First-principles data

Q: What does DFT (r2SCAN) give for Ti<sub>17</sub>O<sub>24</sub>S<sub>10</sub> in C2, #5 (remark: without LO-TO splitting)?
A: The highest zone-center phonon is 1027 cm-1.

Task: estimate the DFT (r2SCAN) result for Sc<sub>8</sub>O<sub>11</sub> in P-1, #2 (remark: without LO-TO splitting).
Answer: highest zone-center phonon 661 cm-1

Task: estimate the r2SCAN+rVV10 result for rhombohedral BiI3 in R-3 (remark: without LO-TO splitting).
Answer: highest zone-center phonon 139 cm-1

Task: estimate the r2SCAN+rVV10 result for Lu<sub>2</sub>SnTe<sub>4</sub> in Fd-3m, #227 (remark: without LO-TO splitting).
Answer: highest zone-center phonon 156 cm-1

Task: estimate the DFT (r2SCAN) result for KHoTi2O6 in C2/m (remark: without LO-TO splitting).
Answer: highest zone-center phonon 825 cm-1

Task: estimate the r2SCAN+U result for NaAg<sub>2</sub>CoF<sub>6</sub> in Fm-3m, #225 (remark: without LO-TO splitting).
Answer: highest zone-center phonon 611 cm-1

Task: estimate the DFT (r2SCAN) result for Li<sub>2</sub>ZnTiO<sub>4</sub> in I-4, #82 (remark: without LO-TO splitting).
Answer: highest zone-center phonon 739 cm-1

Task: estimate the hybrid DFT (HSE06) result for Cs<sub>2</sub>LaAcO<sub>4</sub> in P-3m1, #164 (remark: without LO-TO splitting).
Answer: highest zone-center phonon 423 cm-1